a shorted capacitor of polar (Pca21) Hf0.5Zr0.5O2 (001) between W(110) electrodes (8 cation planes thick, ordered alloy, at -1% biaxial strain, bcc W strained to fit the film, abrupt single-domain model, polarization counted from cubic fluorite, at the interface that the polarization points toward) was studied in r²SCAN+rVV10 (remark: not checked against measurements), where its areal density of contacts from the film's O to the electrode's W equals 9.0 per nm², its shortest length of contacts from the film's O to the electrode's W equals 2.03 Å, its mean length of contacts from the film's O to the electrode's W equals 2.10 Å, its areal density of contacts from the film's Zr to the electrode's W equals 15.5 per nm², its shortest length of contacts from the film's Zr to the electrode's W equals 2.82 Å and its mean length of contacts from the film's Zr to the electrode's W equals 3.25 Å.